| crystal | system | theory | remark | result |
|---|---|---|---|---|
| AlN(0001) with 0.75 F per top-layer Al atom | O atom (bonded to H and C, and to Al of the surface; donating an H bond to F) of intact adsorbed acetylacetone (enol), coverage = 1.00/nm2 | r²SCAN+rVV10 | the slab has an unscreened polarization field; a bond of the surface opens | bond length O-H 1.03 Å; bond length O-C 1.37 Å; bond length O-Al (to the surface) 1.93 Å; hydrogen-bond length from H to its acceptor (donated to F) 1.46 Å; height above the adsorbate-free surface's top heavy atom 0.1 Å |
| hydroxyl-terminated α-Al2O3(0001) at a bridging OH coverage of 15.3 nm⁻² | surface O atom (bonded to H and 2 Al, and to W of the adsorbate; donating 2 H bonds to O; level with the adsorbate-free surface's top heavy atom; one of 2 alike) beside the adsorbed product of the step O-H* + W(NtBu)2(NMe2)2 → O-W(NtBu)2(NMe2)* + HNMe2, coverage = 0.73/nm2 | r²SCAN+rVV10 | the product may have lower forms | bond length O-H 0.98 Å; shortest bond length O-Al 1.84 Å; longest bond length O-Al 2.00 Å; bond length O-W (to the adsorbate) 2.38 Å; shortest hydrogen-bond length from H to its acceptor (donated to O) 2.03 Å |
| La2O3(0001) (hexagonal, hydroxylated, 10.0 OH/nm²) | surface O atom (bonded to 2 H and 2 La; donating an H bond to F, donating an H bond to O; 0.1 Å above the adsorbate-free surface's top heavy atom) beside reacted HF (split into F (on La) and H (on O)), coverage = 0.83/nm2 | r²SCAN+rVV10 | one of several forms of this termination; the surface is metastable, as it has a lower form; other products may be lower | bond length O-H 1.00 Å; shortest bond length O-La 2.59 Å; longest bond length O-La 2.82 Å; hydrogen-bond length from H to its acceptor (donated to O) 1.65 Å; hydrogen-bond length from H to its acceptor (donated to F) 1.57 Å |
| α-quartz SiO2(10-10) with 7.6 vicinal silanols per nm² | surface O atom (bonded to H and Si, and to In of the adsorbate; donating an H bond to O; level with the adsorbate-free surface's top heavy atom) beside the adsorbed product of the step O-H* + InMe3 → O-InMe2* + CH4, coverage 0.76 per nm² | r²SCAN+rVV10 | the product may have lower forms | bond length O-H 0.99 Å; bond length O-Si 1.64 Å; bond length O-In (to the adsorbate) 2.37 Å; hydrogen-bond length from H to its acceptor (donated to O) 1.65 Å |
| OH-terminated m-ZrO2(-111) (4.5 bridging OH nm⁻²) | surface O atom (bonded to H and Zr; accepting an H bond from O; 0.4 Å above the adsorbate-free surface's top heavy atom) beside intact adsorbed SiH(NMe2)3, coverage = 0.75/nm2 | r²SCAN+rVV10 | a bond of the surface opens | bond length O-H 0.96 Å; bond length O-Zr 2.07 Å; hydrogen-bond length from H to its acceptor (accepted from O) 1.94 Å |
| hydroxyl-covered anatase TiO2(001) with a terminal OH density of 4.7 × 10¹⁴ cm⁻² | surface O atom (bonded to H and Ti, and to Ti of the adsorbate; donating an H bond to O; 0.2 Å below the adsorbate-free surface's top heavy atom) beside the adsorbed product of the step O-H* + TiF4 → O-TiF3* + HF, coverage = 0.78/nm2 | r²SCAN+rVV10 | the real surface's full reconstruction is left out; the product may have lower forms | bond length O-H 0.99 Å; bond length O-Ti 1.87 Å; bond length O-Ti (to the adsorbate) 2.17 Å; hydrogen-bond length from H to its acceptor (donated to O) 1.84 Å |
| Si0.5Ge0.5(100) passivated with OH on the Si end and H on the Ge end of every dimer, switching sides from one dimer to the next in the row | surface O atom (bonded to H and Si, and to Zn of the adsorbate; 0.1 Å below the adsorbate-free surface's top heavy atom) beside reacted ZnEt2 (split into C2H5Zn (on Ge and O) and C2H5 (on Si)), coverage = 0.82/nm2 | r²SCAN+rVV10 | one random arrangement of the alloy; other products may be lower | bond length O-H 0.97 Å; bond length O-Si 1.71 Å; bond length O-Zn (to the adsorbate) 2.22 Å |
| beta-Ga2O3 (010) (clean surface) | surface O atom (bonded to H and 2 Ga; 0.1 Å below the adsorbate-free surface's top heavy atom) beside reacted H2S (split into SH (on Ga) and H (on O)), coverage = 0.73/nm2 | r²SCAN+rVV10 | the surface is metastable, as it has a lower form; other products may be lower | bond length O-H 0.96 Å; shortest bond length O-Ga 1.83 Å; longest bond length O-Ga 2.05 Å |
| hydroxylated (0001) surface of wurtzite ZnO with 5.6 bridging OH groups per nm² | O atom (bonded to H and C, and to Zn of the surface; donating an H bond to O) of intact adsorbed iPrOH, coverage = 0.92/nm2 | r²SCAN+rVV10 | the slab has an unscreened polarization field; at best metastable, as a reacted form is lower; a bond of the surface opens | bond length O-H 1.10 Å; bond length O-C 1.43 Å; bond length O-Zn (to the surface) 2.02 Å; hydrogen-bond length from H to its acceptor (donated to O) 1.35 Å; height above the adsorbate-free surface's top heavy atom 0.6 Å |
| pristine GaAs(110) | O atom (bonded to 2 H, and to Ga of the surface) of intact adsorbed H2O, coverage = 0.74/nm2 | r²SCAN+rVV10 | - | bond length O-H 0.98 Å; bond length O-Ga (to the surface) 2.13 Å; height above the adsorbate-free surface's top heavy atom 1.1 Å |